Simulation summary

BiSBr (P21/m) | evGW0@r2SCAN | theoretical band gap: 2.6 eV [measured: BiSBr (Pnma): optical gap 1.96 eV (optical absorption)]